Simulation summary

HSE06 gives the SrInP (100) surface (No. 129) (4.3 Å thick layer) an ionization potential of 3.77 eV. r2SCAN+rVV10 predicts that the YAgOSe (11$\bar{2}$0) surface (No. 166) (3.9 Å thick layer) has an ionization potential of 5.42 eV. r2SCAN+D3(BJ)-ATM gives the LaBiO$_4$ (001) surface (No. 15) (6.2 Å thick layer) an ionization potential of 5.66 eV. HISS predicts that a sheet of AgCoCl$_3$ (No. 36) (2 ML) (remark: not the ground state) has an ionization potential of 8.14 eV. HSEsol predicts that the beta-UCdO$_4$ (010) surface (10.6 Å thick layer) has an ionization potential of 7.79 eV. r2SCAN+D3(BJ) gives a sheet of Hf4ZrSe8Te2 (Cm) (2 layers) an ionization potential of 5.17 eV. r2SCAN+rVV10 predicts that the IrF$_3$ (10$\bar{1}$0) surface (No. 167) (7.1 Å thick layer) has an ionization potential of 6.32 eV. HSE06 predicts that a (010) film of Pb$_3$Sn$_2$Se$_5$ (~9 Å slab cut parallel to {100} of the cubic parent structure, with Ge occupying the outermost Sn sites) has an ionization potential of 4.65 eV. HSE12s predicts that the Li$_4$OBr$_2$ (100) surface (No. 139) (9.7 Å thick layer) has an ionization potential of 6.76 eV. WC predicts that the CsInBiH (11$\bar{2}$0) surface (No. 156) (9.5 Å thick layer) has an ionization potential of 3.67 eV. PBEsol gives the AcCN$_2$F (010) surface (No. 11) (8.2 Å thick layer) an ionization potential of 4.75 eV. PBEsol+D3(BJ) predicts that the RbCaF$_3$ (101) surface (No. 127) (14.5 Å thick layer) has an ionization potential of 7.45 eV. HSE06 predicts that the zinc blende BePo (110) surface (12.3 Å thick layer) has an ionization potential of 5.11 eV. HSE06 gives the (010) surface of In2B2As3Sb (Cm) (5.6 Å film) an ionization potential of 4.98 eV. HSE06 gives the Ge$_5$Si (100) surface (No. 12) (H-terminated 11.9 Å slab) an ionization potential of 4.64 eV. PBEsol predicts that the Ga$_3$AlAs$_3$Sb (11$\bar{2}$0) surface (No. 160) (4.1 Å thick layer) has an ionization potential of 5.22 eV.